Computed values

According to r2SCAN+rVV10, BaAlGeF (P4/nmm) has a compression modulus of 56 GPa. According to r²SCAN, Ti2GaAl (P4/mmm) has a compression modulus of 125 GPa. According to r²SCAN, CaIr<sub>2</sub>O<sub>6</sub> (No. 162) has a compression modulus of 112 GPa. At the r²SCAN level, Rh3HgPbS2 (R-3m) shows a compression modulus of 95 GPa.